Within DFT (r2SCAN), an O atom (bonded to 1 Ga and 3 Zn; 3.63 Å from the defect) at an O vacancy (charge +2; the missing O was bonded to 1 Ga and 2 Zn; nearest metals Zn at 2.2 Å, Ga at 2.3 Å, Zn at 2.5 Å, Zn at 3.1 Å and Ga at 3.7 Å) in reduced-density amorphous InGaZnO4 (ρ = 5.53 g cm⁻³) (remark: such values missed their lab check; a learned potential made the glass) is found to have a ¹⁷O quadrupole coupling C_Q (eQV_zz/h) of 1.91 MHz and an EFG asymmetry parameter η of 0.38.
the gas-phase dissociative ionization e⁻ + ZnH(tBu) → ZnH⁺ + tBu + 2 e⁻ was studied in PBE0-D3(BJ)//ωB97X-D3(BJ) (remark: not checked against measurements), where its thermodynamic threshold energy at 0 K equals 10.27 eV.
Within r2SCAN ΔSCF on r2SCAN+rVV10 geometries, a C atom (in C5H7O2; bonded to 3 H and C; one of 2 alike) of reacted acetylacetone (enol) (split into C5H7O2 (on Hf) and H (on O)) on bare m-HfO2(-111) surface (coverage = 0.76/nm2) (remark: its lab check passed, but had no case like this; other products may be lower) is found to have a C 1s binding energy (referenced to the vacuum level of the adsorbate-free surface, calibrated to one measured line) of 290.25 eV.
Ge on In's site with added H near the interface of amorphous HfO2 on amorphous In2O3 (3.1 Å into the amorphous In2O3 from interface 1) was studied in hybrid DFT (HSE06) (remark: one site in one model; not checked against measurements), where its H binding energy at fixed charge state q = +2 (free-atom reference, positive = bound) equals 4.72 eV.
Within r2SCAN+rVV10//rev-vdW-DF2, MoCl5 on Si-terminated tetragonal MoSi2(112) at an initial Si adatom coverage of 16.9 × 10¹⁴ cm⁻² (slab cell with a surface area of 1.24 nm²) (remark: the same calculation in rev-vdW-DF2 missed its lab check on clean surfaces; the surface itself rearranges; the layer rearranges into a lower form than its reference; an adsorbed state may be short-lived; the layer has a lower arrangement that the search missed) is found to have a change in adsorbate binding energy from the clean surface (positive = weakened, negative = strengthened) of -0.08 eV.
Within HSE06 (relaxed in HSE06), oxygen vacancy in amorphous mixed In–Ga oxide, metal ratio In:Ga = 1:5 (remark: a learned potential made the glass; probably too shallow; leaves out levels buried in the valence band) is found to have a standard deviation over sites of the occupied Kohn-Sham defect level, charge 0 of 0.38 eV.
Within rev-vdW-DF2, the CHCHC adsorbate on Co(0001) is found to have a minimum adsorbate–surface C–Co distance of 1.85 Å, a max. C-C bond length (adsorbate) of 1.44 Å and a d_max(C-H) within the adsorbate of 1.11 Å.
Within HSE06-D3(BJ)//r2SCAN+rVV10, the reaction Si(nBu)(OH)3 → C4H11O3Si* + H* (by O-H scission; Si(nBu)(OH)3 = butyltrihydroxysilane) on non-crystalline Al2O3 with 7.2 surface OH groups per square nanometer (in-plane cell area 1.11 nm²) (remark: r2SCAN+rVV10 missed its lab check on barriers; crowded by its periodic images; one patch of a glass that a learned potential made; the slab has a lower form) is found to have an activation energy from the adsorbed state of 0.57 eV and a transition-state energy relative to the separated reactants of -1.48 eV.
Within transition-state theory on ωB97M-V//r2SCAN+rVV10, the reaction [C6H4N3]* + Ru(EtCp)2 → EtCp* + [C6H4N3]Ru(EtCp) (Ru(EtCp)2 = bis(ethylcyclopentadienyl)ruthenium) at a full inhibitor layer of benzotriazole (bound by benzotriazole + OH* → C6H4N3* + H2O; 2.1 per nm²), less one molecule per cell, on non-crystalline SiO2 with 4.1 surface OH groups per square nanometer (supercell area 1.45 nm², p_gas = 10 Pa) (remark: not checked against measurements; from a constrained structure, not a true saddle; one patch of a glass that a learned potential made; the reference layer relaxed to a lower form; the slab has a lower form; with estimated vibrations) is found to have a log10(k/s⁻¹) from the adsorbed state at 250 °C of -12.0.
BBr3(ads) → BBr2(ads) + Br(ads) on the Mo(111) surface was studied in optB88-vdW//rev-vdW-DF2 (remark: the same calculation in rev-vdW-DF2 missed its lab check; a reactant or product has no intact minimum), where its activation energy (E_a) relative to the adsorbed reactant state equals 0.00 eV and its E_TS relative to the gas-phase reactant equals -3.09 eV.
Within scalar-relativistic LDA, a free pair of neutral helium and osmium atoms (lowest electronic state found, relative to the separated-atom limit) (remark: not checked against measurements) is found to have a two-body interaction energy at 0.1 Å separation of 9337.1 eV, a two-body interaction energy at 0.125 Å separation of 6374.8 eV, a two-body interaction energy at 0.15 Å separation of 4547.8 eV, a two-body interaction energy at 0.2 Å separation of 2517.0 eV, a two-body interaction energy at 0.25 Å separation of 1529.5 eV and a two-body interaction energy at 0.3 Å separation of 1000.5 eV.
Within DFT (r2SCAN), In2O3 (Ia-3) with Zr on 6.25% of the In sites (1.9×10²¹ cm⁻³) (periodic array of neutral dopants, site beside 6 O, at the undoped r2SCAN lattice, site symmetry 2) (remark: the same calculation in HSE06 missed its lab check; another form is close in energy, and other methods may prefer it) is found to have a relative change in optical effective mass due to spin-orbit coupling for the undoped host with rigid bands at the same electron density of 0.0 %.
Within RPBE//rev-vdW-DF2, CH2CCHCCH adsorbate on PtSi(011) with Si termination, indexed with axes b < a < c (remark: the same calculation in rev-vdW-DF2 missed its lab check on binding energies) is found to have a harmonic Gibbs free energy of adsorption at 10 Pa and 200 °C of -0.96 eV, a harmonic Gibbs free energy of adsorption at 10 Pa and 300 °C of -0.67 eV and a harmonic Gibbs free energy of adsorption at 10 Pa and 400 °C of -0.37 eV.
Within r2SCAN+rVV10, P42/nmc-phase HfO2 whose cation sites are 6.25% La and whose O sites are 1.56% vacant, the vacancies compensating the dopant (Hf30La2O63 SQS supercell, one configuration, matched to the polar phase's (111) plane at -3% biaxial strain, own lowest-energy orientation) (remark: this method missed its lab check; the tetragonal cell is distorted, and is tetragonal only on average) is found to have a one third of the trace of the static dielectric tensor at fixed strain of 32.6, a clamped out-of-plane static dielectric constant, with the fourfold axis tilted about 55° from the normal of 41.9, a minimum principal value of the static relative permittivity tensor at fixed strain of 25.7, an ε_2^S (static, ε_1^S ≤ ε_2^S ≤ ε_3^S, principal values) of 26.1 and a greatest principal value of the static relative permittivity tensor at zero strain change of 46.0.
Within DFT (PBEsol), Li3Tl (space group Fm-3m, cubic) (r²SCAN geometry) is found to have a ρ₀λ figure of merit in the constant-mean-free-path approximation of 10.3 ×10⁻¹⁶ Ω m².
A full inhibitor layer of bis(dimethylamino)dimethylsilane (bound by SiMe2(NMe2)2 + H* → SiC4H12N* + C2H7N) on disordered RuO2 layer on Ru(0001), with 3.8 OH per nm² (a model of ruthenium's native oxide) (1.57 nm² cell, 1.9 molecules per nm²) was studied in optB88-vdW//r2SCAN+rVV10 (remark: r2SCAN+rVV10 missed its lab check on layers' densities and losses; its electronic state is in doubt; one patch of a glass that a learned potential made), where its mean reaction energy per molecule equals -1.25 eV and its ΔE_r of re-attaching the weakest-held molecule equals -1.25 eV.
Within hybrid DFT (HSE06), C_N–H_i in w-aluminum nitride (charge -1, spin 1/2, about Cs symmetry, nucleus: N with 4 Al at 1.87 to 1.90 Å, 2.62 Å from the atom with the most spin) (remark: this charge is never the stable one) is found to have a ¹⁴N HFC principal value A_ii (lowest in magnitude) of 6.53 MHz, an intermediate-magnitude principal value of the ¹⁴N hyperfine tensor of 6.57 MHz, a ¹⁴N hyperfine A-tensor eigenvalue with the largest absolute value of 11.4 MHz and a core spin-polarisation contribution to the ¹⁴N Fermi contact term of -1.30 MHz.
a free-standing wurtzite (P6_3mc) GaN(0001) slab with 4 cation layers (2×2 slab, positive and negative faces covered with OH⁻ and H⁺, respectively, at 3 per 35 Å² each) was studied in r2SCAN+rVV10 (remark: not checked against measurements), where its surface stress along the 6.37 Å cell edge (tensile positive) equals 1.88 N/m, its in-plane surface stress normal to the 6.37 Å lattice vector (positive = tensile) equals 1.32 N/m and its magnitude of the surface shear stress along the 6.37 Å cell edge equals 0.01 N/m.
oxygen vacancy near the a-HfO2/a-InGaZnO4 interface (mixed Hf/In/Zn coordination (1/1/1), 0.7 Å inside a-InGaZnO4 from interface 1) was studied in hybrid DFT (HSE06) (remark: one site in one model; the glass itself may hold the carrier; a nearby site is lower; a lower state of another sort isn't counted; a lower structure may be missing; this method missed its lab check), where its E_t − E_v (+2/0), a-InGaZnO4 equals 2.46 eV, its E_C − E_t (+2/0, a-InGaZnO4) equals 0.16 eV, its E_t − E_v (+2/0), a-HfO2 equals 2.20 eV and its E_C − E_t (+2/0, a-HfO2) equals 3.35 eV.
the Zn(CH3CH)(C2H5) + CH4 abstraction channel of the gas-phase Zn(C2H5)2 + CH3 reaction was studied in ωB97X-D3(BJ), where its q_Hirshfeld(Zn) in product 1 equals 0.45 e, its new C–H bond length in the second product equals 1.10 Å, its MBO(C–H) for the new bond in the second product equals 1.00 and its net charge on C in the second product from Hirshfeld population analysis equals -0.17 e.
CuAl2 (space group I4/mcm) was studied in PBEsol on rescaled r2SCAN geometries (remark: not checked against measurements), where its bulk ballistic G/A along [110] (T = 300 K) equals 0.897 ×10¹⁵ S/m².
The reaction Ga* + 3 F* + CH3COOH(g) → Ga vacancy + GaF2(CH3COO)(g) + HF(g) at a top Ga atom (originally bonded to 3 F and 2 O) on fluorinated β-Ga2O3(010), with 11.6 F per nm² (1.37 nm² cell) was studied in rev-vdW-DF2//r2SCAN+rVV10 (remark: r2SCAN+rVV10 missed its lab check on which materials etch; the surface is metastable, as it has a lower form), where its overall reaction energy per removed atom equals 3.49 eV.
Tetrakis(dimethylamido)hafnium adsorbed on a full inhibitor layer of benzenethiol (bound by PhSH → C6H5* + S* + ½ H2; 1.9 per nm²) on bare Ru(0001) (1.57 nm² cell, gas at 10 Pa) was studied in transition-state theory on r2SCAN+rVV10 (remark: not checked against measurements; with estimated vibrations), where its log10 of the fractional coverage of physisorbed or chemisorbed intact molecules in equilibrium with the gas at 250 °C, not counting reactions equals -7.2.
A Zn atom (bonded to 4 O; 4.00 Å from the defect) at interstitial H (charge +1; as a hydroxyl; nearest metals Zn at 2.2 Å, Zn at 2.5 Å, Zn at 2.5 Å, In at 2.7 Å and Zn at 3.1 Å) in amorphous InGaZnO_x (In/Ga/Zn molar ratio 1/1/2) was studied in LAK on r2SCAN geometries (remark: such values missed their lab check; a learned potential made the glass), where its zinc-67 quadrupolar coupling C_Q equals 20.6 MHz.